DFT-PBE predicts that LaScO3 (P-3m1) has a hole conductivity effective mass (directional harmonic mean) of 3.697 mₑ.

DFT-PBE gives Zn2SeTe (P3m1) a hole conductivity effective mass (directional harmonic mean) of 0.228 mₑ.

DFT-PBE gives Ge3N4 (P31c) (+1% uniaxial strain along [0001]) (remark: doubtful) a hole conductivity effective mass (directional harmonic mean) of 1.454 mₑ.

DFT-PBE predicts that tetragonal ZrO2 (under biaxial strain of -3.6% in the (110) plane, other dimensions fixed) (remark: doubtful) has a hole conductivity effective mass (directional harmonic mean) of 1.064 mₑ.

DFT-PBEsol gives InGa2P2As (Imm2) a hole conductivity effective mass (directional harmonic mean) of 0.121 mₑ.

DFT-PBE predicts that SiO2 (Ima2) (biaxially strained by +1.5% in the (100) plane) (remark: doubtful) has a hole conductivity effective mass (directional harmonic mean) of 3.853 mₑ.

DFT-PBE predicts that ordered Hf0.4Zr0.6O2 (I4/mmm) (under biaxial strain of -1.5% in the (001) plane, other dimensions fixed) has a hole conductivity effective mass (directional harmonic mean) of 0.743 mₑ, an E(ε) − E(0) of 10.68 meV per atom and an average in-plane stress (tensile positive) of -10.14 GPa.

rev-vdW-DF2 predicts that Sn3ZnO4 (C2/m) has a hole conductivity effective mass (directional harmonic mean) of 0.302 mₑ.

optB88-vdW predicts that SrPbSn2O6 (P4/mmm) (remark: doubtful) has a hole conductivity effective mass (directional harmonic mean) of 1.422 mₑ.

DFT (LDA) predicts that rhombohedral BaTiO3 (R3m) (biaxially strained by +1.2% in the (0001) plane) has a hole conductivity effective mass (directional harmonic mean) of 1.276 mₑ, an E(ε) − E(0) of 3.576 meV per atom and an average in-plane stress (tensile positive) of 4.137 GPa.

DFT-PBEsol gives BaSr2Sn3O9 (P4/mmm) (under biaxial strain of +1.6% in the (001) plane, other dimensions fixed) (remark: doubtful) a hole conductivity effective mass (directional harmonic mean) of 1.085 mₑ.

DFT-PBEsol gives Mg4CdSnO6 (P-3m1) a hole conductivity effective mass (directional harmonic mean) of 1.811 mₑ.

AM05 gives ordered Si0.25Ge0.75C (P-43m) a hole conductivity effective mass (directional harmonic mean) of 0.461 mₑ.

GLLB-SC predicts that Ga2PAs (Cm) (-1.6% uniaxial strain along [001]) has a hole conductivity effective mass (directional harmonic mean) of 0.223 mₑ.

GLLB-SC gives InTeI (P21/c) a hole conductivity effective mass (directional harmonic mean) of 0.567 mₑ.

RPBE gives cubic perovskite KMgF3 (remark: doubtful) a hole conductivity effective mass (directional harmonic mean) of 2.916 mₑ.